Computed values

Crystal	Symmetry	System	Method	Remark	Surface formation energy [J/m²]
Sc2FeRu2Rh3B2	Pbam	(100) surface	r²SCAN	-	2.45
HfNb2Mo	Immm	(012) surface	r²SCAN	-	2.49
NaFe4B4	P42/n	(210) surface	r²SCAN	-	1.79
Fe3Co	P4/mmm	(210) surface	r²SCAN	-	2.77
In2AsP	P-4m2	(001) surface	r2SCAN+rVV10	-	0.97
Hf2Ta2Al3(10-13) slab	#191	-	r²SCAN	-	2.40
CaZrN2(10-14) slab	#166	-	r²SCAN	-	1.06
Cu2Al2Te3S(110) slab	#5	-	r²SCAN	-	0.39
Ir3Si2(10-11) slab	#164	-	r²SCAN	-	2.28
Zn3WN4(120) slab	#31	-	r²SCAN	-	1.07
TiPtSi(100) slab	#62	-	r²SCAN	-	2.42
MnCoSi2(101) slab	#4	nonmagnetic calculation	PBEsol	-	2.60
Y2MnRu3	P63/mmc	(10-12) surface	r²SCAN	-	1.80
Mn3Ge2(01-15) slab	#166	-	r²SCAN	-	1.40
LiSrB3S6(10-1) slab	#9	-	r2SCAN+rVV10	-	0.46
TiCr2Ni9	P4/mmm	(100) surface	PBEsol	-	2.73
Sm2CoGa8(100) slab	#123	nonmagnetic calculation	r²SCAN	-	1.03
AlSbO3(0001) slab	#148	-	r²SCAN	-	0.02
Tl3HoS3(201) slab	#11	-	r2SCAN+rVV10	-	0.26
La3Ni4Ga4(211) slab	#217	-	r²SCAN	-	1.25
TlSeS(20-1) slab	#5	-	r2SCAN+rVV10	perhaps lowered by a distortion	0.28
V2GeN(20-23) slab	#194	-	r²SCAN	-	1.66
GdNi3(01-12) slab	#166	-	r²SCAN	-	1.77
L12 Fe3Ga	Pm-3m	(111) surface	r²SCAN	-	1.99
ScPd15Pb4	P4/mmm	(113) surface	r²SCAN	-	1.31
B2 MnZn(210) slab	-	-	r²SCAN	-	1.62
Ag2ZnSiTe4	I-4	(102) surface	r2SCAN+rVV10	-	0.46
Zr5Sn3(0001) slab	#193	-	r²SCAN	-	1.58
Heusler Co2FeSn	Fm-3m	(110) surface	r²SCAN	-	1.72
AlSi2P(101) slab	#122	-	r²SCAN	-	1.04
Y3Ni(010) slab	#62	-	r²SCAN	-	1.07
Pd15PtCd4(111) slab	#123	-	r²SCAN	-	1.56